| Crystal | Symmetry | System | Functional | Result |
|---|---|---|---|---|
| In3AlAs4 | P-43m | interstitial Zn | the study of a defect (r2SCAN+rVV10, against HSE06's band edges) | defect's formation energy in mid-gap, under the growth that favours it 1.12 eV; interstitial's formation energy in mid-gap, from its element 1.12 eV |
| trigonal Cd5Se4S | P3m1 | Sb_Se | the study of a defect (r2SCAN+rVV10, against HSE06's band edges) | defect's formation energy in mid-gap, under the growth that favours it 1.30 eV |
| β-magnesium molybdate | - | Vac_Mg | the study of a defect (r2SCAN, against HSE06's band edges, with one trapped carrier's self-interaction removed) | defect's formation energy in mid-gap, under the growth that favours it 2.33 eV |
| tetragonal Sr4Bi2O | I4mm | N_O | the study of a defect (r2SCAN+rVV10, against HSE06's band edges) | defect's formation energy in mid-gap, under the growth that favours it -0.14 eV |
| trigonal Bi4As2Se3 | P-3m1 | S_i | the study of a defect (r2SCAN+rVV10, against HSE06's band edges) | defect's formation energy in mid-gap, under the growth that favours it 2.13 eV; interstitial's formation energy in mid-gap, from its element 1.43 eV |
| monoclinic AgCuIn2Te2Se2 | C2 | H_i | the study of a defect (r2SCAN+rVV10, against HSE06's band edges) | defect's formation energy in mid-gap, under the growth that favours it 1.51 eV |
| orthorhombic Bi2SiO5 (bismuth metasilicate) | Cmc21 | Sb_Si | the study of a defect (r2SCAN, against HSE06's band edges) | defect's formation energy in mid-gap, under the growth that favours it 1.69 eV |
| triclinic CuGe12Si16P3 | P1 | N_i | the study of a defect (r2SCAN, against HSE06's band edges) | defect's formation energy in mid-gap, under the growth that favours it 2.94 eV |
| Ca3Si2P4 | P21/c | Co on Si's site | the study of a defect (r2SCAN, against HSE06's band edges) | defect's formation energy in mid-gap, under the growth that favours it 1.37 eV |
| chalcopyrite magnesium germanium diphosphide | - | Rh_Ge | the study of a defect (r2SCAN, against HSE06's band edges) | defect's formation energy in mid-gap, under the growth that favours it 3.11 eV |
| moissanite-6H (carborundum) | - | Sb_Si | the study of a defect (r2SCAN, against HSE06's band edges) | defect's formation energy in mid-gap, under the growth that favours it 2.93 eV |
| wurtzite CdSe | P63mc | interstitial C | the study of a defect (r2SCAN, against HSE06's band edges) | defect's formation energy in mid-gap, under the growth that favours it 5.02 eV; interstitial's formation energy in mid-gap, from its element 5.02 eV |
| polar orthorhombic hafnium(IV) oxide | Pca21 | Li_i | the study of a defect (r2SCAN, against HSE06's band edges, with one trapped carrier's self-interaction removed) | defect's formation energy in mid-gap, under the growth that favours it 0.26 eV; interstitial's formation energy in mid-gap, from its element -0.27 eV |
| trigonal MoSeS (molybdenum sulfoselenide) | P-3m1 | C_S | the study of a defect (r2SCAN+rVV10, against HSE06's band edges) | defect's formation energy in mid-gap, under the growth that favours it 2.45 eV |
| monoclinic Bi2Si2O7 | C2/m | Cl_i | the study of a defect (r2SCAN, against HSE06's band edges) | defect's formation energy in mid-gap, under the growth that favours it 2.30 eV; interstitial's formation energy in mid-gap, from its element 1.06 eV |
| open-framework elemental silicon (Si24) | - | As_Si | the study of a defect (r2SCAN, against HSE06's band edges) | defect's formation energy in mid-gap, under the growth that favours it 0.33 eV |